Simulation summary

In₀.₁₂₅Ga₀.₈₇₅As₀.₈₁₂₅P₀.₁₈₇₅–Al₀.₅Ga₀.₅As heterointerface on a (001) GaAs substrate | HSE06 + SOC | CBO (Al₀.₅Ga₀.₅As relative to In₀.₁₂₅Ga₀.₈₇₅As₀.₈₁₂₅P₀.₁₈₇₅) 0.411 eV | VBO (In₀.₁₂₅Ga₀.₈₇₅As₀.₈₁₂₅P₀.₁₈₇₅ relative to Al₀.₅Ga₀.₅As) 0.243 eV | calculated bandgap of In₀.₁₂₅Ga₀.₈₇₅As₀.₈₁₂₅P₀.₁₈₇₅ 1.30 eV | calculated bandgap of Al₀.₅Ga₀.₅As 1.96 eV
tetragonal AgTcO₄(001)/cubic HfO₂(110) | r2SCAN+rVV10 with HSE06 band edges | VBO (AgTcO₄ relative to HfO₂) -0.588 eV | CBO (AgTcO₄ relative to HfO₂) -3.50 eV
fcc Pb(110) on top of monoclinic HfO₂(101̄) | r2SCAN+rVV10 with HSE06 band edges (remark: this method failed a lab check: a barrier's change between two metals on one substrate) | φBn 1.81 eV | φBp 3.85 eV
film of Ce(001) on K-terminated cubic perovskite-structured KMgF₃(001) | r2SCAN+rVV10 (remark: this method failed a lab check: a work of adhesion's change between two substrates) | ideal work of separation (W_sep) 0.220 J/m² | work of adhesion (capped at twice the metal surface energy) 0.223 J/m² | wetting angle θ 148 °
rock-salt NaI(100)/anti-Ruddlesden-Popper Ca₄P₂O(001) | r2SCAN+rVV10 with HSE06 band edges | VBO (NaI relative to Ca₄P₂O) -1.56 eV | CBO (NaI relative to Ca₄P₂O) 0.869 eV
hexagonal NiSb(0001) on top of cubic ZnS(111)B, lattice match 4 | r2SCAN+rVV10 with HSE06 band edges (remark: this method failed a lab check: a barrier's change between two metals on one substrate) | φBn 1.06 eV | φBp 2.34 eV
Ba3Cd2As2F4 (I4/mmm) | r2SCAN+rVV10 | total magnetic moment per atom 0.00 μ_B/atom
WC/ZnS(001) interface | r2SCAN with HSE06 band edges (remark: this method failed a lab check: a barrier's change between two contacts on one III–V crystal; this method failed a lab check: a barrier's change between two nitrides or other such compounds on Si or Ge) | φBn 1.31 eV | φBp 2.05 eV
cubic ZnSe(110)/monoclinic ScAl₃N₄(010) [wurtzite (11-20)] | r2SCAN+rVV10 with HSE06 band edges | VBO (ZnSe relative to ScAl₃N₄) 0.751 eV | CBO (ZnSe relative to ScAl₃N₄) -1.95 eV
ReMo₂W₂ (I4/mmm) | GGA-PBEsol | modulus of rigidity 141 GPa | E 369 GPa
cubic Si(111)/cubic SiC₂N₄(110), lattice match 2 | r2SCAN+rVV10 with HSE06 band edges | VBO (Si relative to SiC₂N₄) 2.02 eV | CBO (Si relative to SiC₂N₄) -2.43 eV
fcc Al(110)/zinc-blende BeTe(110) stack | r2SCAN+rVV10 (remark: this method failed a lab check: work of separation) | separation work 0.640 J/m²
Sc3MgN (Pm-3m) | r²SCAN | modulus of rigidity 61 GPa | E 152 GPa
Cr/BeTe(001) interface | r²SCAN | energy per unit interface area 2.10 J/m²
Lu/AlAs(001) interface | r²SCAN | energy per unit interface area -2.26 J/m²
fcc Au(111)/tetragonal ZnF₂(100) stack, lattice match 2 | r2SCAN+rVV10 (remark: this method failed a lab check: work of separation) | separation work 0.405 J/m²
RaLaFe2O5 (Pmma) | r²SCAN | mass per unit volume 7.41 g/cm^3 | E_coh 5.70 eV atom⁻¹
Im-3m Ta(111) on R-3c Al2O3(0001) | r2SCAN+rVV10 | shortest nearest-neighbour distance across the interface 2.29 angstrom | interface dipole potential step ΔV 1.02 eV
Be₂Ni₃Zr (Cmmm), partner: Mg(0001) | r²SCAN | work of adhesion at the interface with Mg(0001) calculated with the r2SCAN functional 2.38 J/m² | wetting ratio Wad/2γ with Mg(0001) (r²SCAN) 1.95
anti-PbCl2-type Cs₂S(001)/perovskite CaSnO₃(010) | r2SCAN+rVV10 with HSE06 band edges | VBO (Cs₂S relative to CaSnO₃) 2.05 eV | CBO (Cs₂S relative to CaSnO₃) 1.06 eV
pyrochlore La₂Zr₂O₇(110)/c-BN(110) stack | r2SCAN+rVV10 | separation work 1.06 J/m² | shortest nearest-neighbour distance across the interface 1.46 angstrom | interface dipole potential step ΔV -2.21 eV
cubic RbCl(100)/layered antiperovskite Na₄OI₂(001), lattice match 2 | r2SCAN+rVV10 with HSE06 band edges | VBO (RbCl relative to Na₄OI₂) -1.75 eV | CBO (RbCl relative to Na₄OI₂) 0.816 eV
L21 Co₂FeAl(100)/cubic NaBr(100) stack | r2SCAN+rVV10 | shortest nearest-neighbour distance across the interface 2.83 angstrom | interface dipole potential step ΔV 1.57 eV
F-43m CdTe(100) on P-3m1 SrMg2Sb2(10-11) | r2SCAN+rVV10 with HSE06 band edges | VBO (CdTe relative to SrMg₂Sb₂) -0.539 eV | CBO (CdTe relative to SrMg₂Sb₂) -0.542 eV